Computed values

[r2SCAN meta-GGA] Sc4CoC2O (P63/mmc), no spin: formation enthalpy = -1.1 eV/atom
[r²SCAN+rVV10] Rb2CuVS4 (Fddd): crystallographic density D_x = 3.32 g/cc, decomposition energy (negative if stable) = -22 meV per atom, cohesive energy = 4.09 eV/atom
[r2SCAN meta-GGA] GdRu2Si2 (I4/mmm): elastic shear modulus = 86.7 GPa, elastic modulus = 219 GPa
[r2SCAN meta-GGA] Ba2AuAs (P21/m): cell volume per atom = 34 Å³ per atom